crystal  space group  system  theory  remark  result
zinc blende GeSi  F-43m, no. 216  Zn interstitial (Zn_i), ordered host, defect in charge state 0  GGA-PBEsol  from a small supercell, whose images affect the defect strongly  distance from Zn to Si (the 4 nearest Si) 2.48 Å; stretching force constant between Zn and Si (the 4 nearest Si) 3.6 eV/Å²; distance from Zn to Ge (the 6 nearest Ge) 2.83 Å; stretching force constant between Zn and Ge (the 6 nearest Ge) 1.5 eV/Å²
silicon (Si)  -  substitutional Zn dopant (Zn_Si), uncharged, 2 unpaired e⁻  HSE  rough, as its electronic state depends on the k-points  distance from Zn to Si (the nearest Si) 2.40 Å; stretching force constant between Zn and Si (the nearest Si) 5.6 eV/Å²; distance from Zn to Si (the 2nd to 4th nearest Si) 2.42 Å; stretching force constant between Zn and Si (the 2nd to 4th nearest Si) 3.8 eV/Å²